Sn₂Pt₂S₇Te (Cm, no. 8), neutral vacant S site (site 3 of 5), supercell size: 24 atoms by HSE06 -> calculated max. energy gap near E_F 0.313 eV, calculated occupied-unoccupied gap 0.157 eV
Pd₆NiAu₂Sn₆ (P3m1, no. 156), In-for-Sn substitution (site 4 of 6), 1 out of 18 by r2SCAN+SOC -> mean density of states in a window of roughly ±0.4 eV centred on E_F 0.389 states/eV per atom
SrPtAs (11-20) (P-6m2, no. 187), 8.5 Å thick by PBEsol -> workfunction 3.7 eV
YAuAgIn (F-43m, no. 216) by LDA -> mean density of states in a window of roughly ±0.2 eV centred on E_F 0.382 states/eV per atom, average band velocity magnitude at E_F 7.460 10⁵ m/s
Hf2Ge (I4/mcm), K substituting for Hf, 1 in 16 by LDA (remark: doubtful: it includes the strain energy of another functional's geometry) -> substitutional energy 4.9 eV
CaLa₂Cu₄Si₄ (Immm, no. 71) by r2SCAN+SOC -> mean density of states in a window of roughly ±0.4 eV centred on E_F 0.412 states/eV per atom
rhombohedral silver fulminate (AgNCO), Zn-for-Ag substitution, 1 out of 6 by HSE06 -> calculated max. energy gap near E_F 2.053 eV, calculated occupied-unoccupied gap 0.000 eV
Mo3Al8 (C2/m) by r2SCAN -> mean density of states in a window of roughly ±0.4 eV centred on E_F 0.163 states/eV per atom
SrMg₂PtIn (I4mm, no. 107) by HSE06 -> mean density of states in a window of roughly ±0.4 eV centred on E_F 0.454 states/eV per atom
Pd₂Au₈Ag (C2/m, no. 12) by PET-MAD-S 1.6 (machine-learned potential) -> lowest zone-center optical phonon frequency (negative if imaginary) 57.93 1/cm
ZrTi₃Te₈ (R-3m, no. 166), atomically thin sheet, 3-layer by rVV10 -> energy of cleavage 0.4 J/m^2
Ta3Nb2N5 (P-6m2) by r2SCAN -> mean density of states in a window of roughly ±0.4 eV centred on E_F 0.082 states/eV per atom
AlSb (F-43m) by TASK -> calculated max. energy gap near E_F 2.110 eV, calculated occupied-unoccupied gap 2.110 eV; vs measured: band gap = 1.58 eV (sphalerite, 300 K, indirect)
Au₈Ag, (110) slab, ~12 Å thick ({100} of the parent cubic lattice), outermost Au replaced by Pt by HSEsol -> workfunction 5.9 eV
WC-type tungsten mononitride, Cd-for-W substitution, 1 out of 18 by HSE06 -> mean density of states in a window of roughly ±0.4 eV centred on E_F 0.290 states/eV per atom
In3Al3As4Sb2 (Cm), Pb substituting for In (next to 2 As and 2 Sb), 1 in 9 by vdW-DF3-opt1 (remark: doubtful: it includes the strain energy of another functional's geometry) -> substitutional energy 1.0 eV